Crystal & Symmetry & Method & Result & observed \\
\hline
hexagonal MoSeS (molybdenum sulfide selenide) & P-6m2, no. 187 & r2SCAN meta-GGA & ordinary index of refraction no (E ⊥ c) 3.940; refractive index for light polarized along the c axis 2.524 & - \\
orthorhombic Ga(NH3)F3 & Aem2, no. 39 & r2SCAN meta-GGA & refractive index na (E ∥ a) 1.507; refractive index for light polarized along the b axis 1.514; refractive index for light polarized along the c axis 1.515 & - \\
orthorhombic CaO2 (calcium peroxide) & Pna2_1, no. 33 & r2SCAN meta-GGA & refractive index na (E ∥ a) 1.775; refractive index for light polarized along the b axis 1.762; refractive index for light polarized along the c axis 1.836 & CaO2 (tetragonal, I4/mmm): refractive index 1.895 (at 589 nm) \\
monoclinic HfZrSeS5 & Pm, no. 6 & r2SCAN meta-GGA & refractive index with the optical electric field at polar angle 3° from the z-axis and azimuthal angle 180° from the x-axis 2.331; refractive index for light polarized along the b axis 2.881; refractive index with the optical electric field at polar angle 87° from the z-axis and azimuthal angle 0° from the x-axis 2.893 & - \\
orthorhombic SiSeS & Ima2, no. 46 & r2SCAN and r2SCAN+rVV10 & refractive index na (E ∥ a) 2.316; refractive index for light polarized along the b axis 1.928; refractive index for light polarized along the c axis 1.972 & - \\
triclinic La2Mo2O9 (LAMOX) & P1, no. 1 & r2SCAN meta-GGA & refractive index with the optical electric field at polar angle 69° from the z-axis and azimuthal angle 83° from the x-axis 2.024; refractive index with the optical electric field at polar angle 22° from the z-axis and azimuthal angle −120° from the x-axis 2.110; refractive index with the optical electric field at polar angle 82° from the z-axis and azimuthal angle −10° from the x-axis 2.134 & - \\
monoclinic Sn3GeS4 & Pm, no. 6 & r2SCAN and r2SCAN+rVV10 & refractive index with the optical electric field at polar angle 79° from the z-axis and azimuthal angle 180° from the x-axis 3.341; refractive index with the optical electric field at polar angle 11° from the z-axis and azimuthal angle 0° from the x-axis 3.528; refractive index for light polarized along the b axis 3.602 & - \\
monoclinic LaGaSe2 & Cm, no. 8 & r2SCAN and r2SCAN+rVV10 & refractive index with the optical electric field at polar angle 3° from the z-axis and azimuthal angle 0° from the x-axis 3.248; refractive index with the optical electric field at polar angle 87° from the z-axis and azimuthal angle 180° from the x-axis 3.342; refractive index for light polarized along the b axis 3.586 & - \\
monoclinic KBS4O12Cl4 & Cc, no. 9 & r2SCAN meta-GGA & refractive index with the optical electric field at polar angle 22° from the z-axis and azimuthal angle 180° from the x-axis 1.463; refractive index for light polarized along the b axis 1.469; refractive index with the optical electric field at polar angle 68° from the z-axis and azimuthal angle 0° from the x-axis 1.511 & - \\
rhombohedral Sr7CaPd2O12 & R32, no. 155 & r2SCAN meta-GGA & ordinary index of refraction no (E ⊥ c) 2.105; refractive index for light polarized along the c axis 2.167 & - \\
tetragonal RbLaSi(CN2)4 & I-4, no. 82 & r2SCAN meta-GGA & ordinary index of refraction no (E ⊥ c) 1.818; refractive index for light polarized along the c axis 1.617 & - \\
triclinic BaAu2GeSe3S & P1, no. 1 & r2SCAN and r2SCAN+rVV10 & refractive index with the optical electric field at polar angle 34° from the z-axis and azimuthal angle −90° from the x-axis 2.497; refractive index with the optical electric field at polar angle 57° from the z-axis and azimuthal angle 99° from the x-axis 2.640; refractive index with the optical electric field at polar angle 86° from the z-axis and azimuthal angle 6° from the x-axis 2.837 & - \\
ZnInAlSe4 & I-4 & r2SCAN meta-GGA & ordinary index of refraction no (E ⊥ c) 2.498; refractive index for light polarized along the c axis 2.493 & - \\
trigonal W3Se2S4 & P3m1, no. 156 & r2SCAN meta-GGA & ordinary index of refraction no (E ⊥ c) 3.656; refractive index for light polarized along the c axis 2.251 & - \\
orthorhombic ScTaO4 (scandium tantalate) & Pnc2, no. 30 & r2SCAN meta-GGA & refractive index na (E ∥ a) 2.204; refractive index for light polarized along the b axis 2.195; refractive index for light polarized along the c axis 2.127 & - \\
trigonal GaNbF6 & P312, no. 149 & r2SCAN meta-GGA & ordinary index of refraction no (E ⊥ c) 1.570; refractive index for light polarized along the c axis 1.638 & - \\